Simulation summary

r2SCAN+rVV10 run on clean W(110) surface, reaction Hf(NMe2)4 → C8H23HfN4* + H* (by C-H scission; Hf(NMe2)4 = tetrakis(dimethylamido)hafnium) at a full inhibitor layer of phenylphosphonic acid (bound by PhPO3H2 → PC6H6O3* + ½ H2; 2.0 per nm²), 1.48 nm² surface unit cell (remark: an unconfirmed saddle; other bonds change too) finished: reacting C–H bond distance at the saddle point = 1.80 Å, reacting H–W bond distance at the saddle point = 1.93 Å, reacting C–W bond distance at the saddle point = 3.11 Å